{"compound": "Nb₄FeSi", "space_group": "P4/mcc", "method": "r²SCAN + SOC", "magnetic anisotropy energy density [MJ/m³]": -0.087, "magnetic anisotropy ΔE [meV per magnetic atom]": -0.053}
{"compound": "Li₅VCl₈", "space_group": "Cmmm", "method": "r²SCAN + SOC", "magnetic anisotropy energy density [MJ/m³]": 0.0008, "magnetic anisotropy ΔE [meV per magnetic atom]": 0.0013}
{"compound": "NbVRh2", "space_group": "P4/mmm", "method": "r²SCAN + SOC", "magnetic anisotropy energy density [MJ/m³]": 0.015, "magnetic anisotropy ΔE [meV per magnetic atom]": 0.0055}
{"compound": "ZrMn6Ge6", "space_group": "P6/mmm", "method": "r²SCAN + SOC", "magnetic anisotropy energy density [MJ/m³]": -0.21, "magnetic anisotropy ΔE [meV per magnetic atom]": -0.041}
{"compound": "ScCo₃Al₂", "space_group": "P3̄m1", "method": "r²SCAN + SOC", "magnetic anisotropy energy density [MJ/m³]": 0.087, "magnetic anisotropy ΔE [meV per magnetic atom]": 0.014}
{"compound": "MnNiPd₂", "space_group": "I4/mmm", "method": "r²SCAN + SOC", "magnetic anisotropy energy density [MJ/m³]": 2.54, "magnetic anisotropy ΔE [meV per magnetic atom]": 0.44}
{"compound": "V₅Cr", "space_group": "Cmmm", "method": "r²SCAN + SOC", "magnetic anisotropy energy density [MJ/m³]": 0.050, "magnetic anisotropy ΔE [meV per magnetic atom]": 0.012, "magnetocrystalline anisotropy field μ₀H_A [T]": 0.62, "magnetic hardness parameter κ": 1.23, "BH_max limit [kJ/m³]": 8}
{"compound": "VC10N2H8F3", "space_group": "I222", "method": "r²SCAN + SOC", "magnetic anisotropy energy density [MJ/m³]": 0.042, "magnetic anisotropy ΔE [meV per magnetic atom]": 0.060}